DFT results

The point defect Nb(Sn) in cassiterite (O2Sn) was studied in DD-RSH-CAM, where its nearest-neighbor Nb-O distance (charge state +1) equals 1.98 angstrom, its magnitude of the Nb displacement from its lattice site for defect charge +1 equals 0.00 angstrom, its nearest-neighbor Nb-O distance (charge state 0) equals 2.03 angstrom and its magnitude of the Nb displacement from its lattice site for defect charge 0 equals 0.01 angstrom.
Within DFT-HSE06, the point defect Nb(La) in A-type La2O3 (remark: this charge state isn't settled) is found to have a nearest-neighbor Nb-O distance (charge state +3) of 1.87 angstrom and a magnitude of the Nb displacement from its lattice site for defect charge +3 of 0.39 angstrom.
Within DD-RSH-CAM, the point defect Nb(Hf) in monoclinic HfO2 is found to have a nearest-neighbor Nb-O distance (charge state +1) of 1.91 angstrom, a magnitude of the Nb displacement from its lattice site for defect charge +1 of 0.04 angstrom, a nearest-neighbor Nb-O distance (charge state 0) of 1.99 angstrom, a magnitude of the Nb displacement from its lattice site for defect charge 0 of 0.04 angstrom, a nearest-neighbor Nb-O distance (charge state -1) of 2.09 angstrom and a magnitude of the Nb displacement from its lattice site for defect charge -1 of 0.05 angstrom.
Within DFT-r2SCAN, Nb on Hf's site in HfSiO4 [I41/amd] is found to have a nearest-neighbor Nb-O distance (charge state 0) of 2.13 angstrom, a magnitude of the Nb displacement from its lattice site for defect charge 0 of 0.00 angstrom, a nearest-neighbor Nb-O distance (charge state -1) of 2.13 angstrom and a magnitude of the Nb displacement from its lattice site for defect charge -1 of 0.17 angstrom.